DFT results

[DFT (r2SCAN)] paramelaconite (Cu4O3), nitrogen on the oxygen site (site 1 of 2), with 8.33% nitrogen: electronic density of states near the Fermi level (within about 0.4 eV) = 0.238 states/eV per atom, spin polarization P close to the Fermi level = -35.30 %, total spin moment per cell = 1 μB, highest spin moment of any atom = 0.574 μB